DFT results

Formula & Symmetry & System & Functional & Remark & Surface energy [J/m²] \\
\hline
(0001)-oriented AcCsS₂ surface & R3̄m & - & r²SCAN+rVV10 & may be polar & 1.13 \\
MgZnTe2 & P-4m2 & (112) surface & r²SCAN+rVV10 & - & 0.44 \\
(0001)-oriented O₃SbTl surface & P6₃22 & - & r²SCAN+rVV10 & - & 0.14 \\
(100)-oriented BeF₄Na₂ surface & Ama2 & - & DFT-r2SCAN & - & 0.43 \\
Sc4GaO & Cmcm & (010) surface & DFT-r2SCAN & - & 1.12 \\
(310)-oriented NaO₁₂Sr₃Ta₄ surface & Im3̄ & - & DFT-r2SCAN & - & 1.30 \\
(102)-oriented Ga₂MoSnTa₈ surface & C2/c & - & DFT-r2SCAN & - & 2.25 \\
(310)-oriented AgLi₂Mg surface & Fm3̄m & - & DFT-r2SCAN & - & 0.71 \\
(101̄2)-oriented BeLaSi surface & P6₃/mmc & - & DFT-r2SCAN & - & 1.17 \\
KHg2AlTe4 & I222 & (301) surface & DFT-r2SCAN & - & 0.16 \\
(211)-oriented Nb₄Si₃W surface & I4/mcm & - & DFT-r2SCAN & - & 2.52 \\
(202̄1)-oriented CGaV₂ surface & P6₃/mmc & - & DFT-r2SCAN & - & 2.24 \\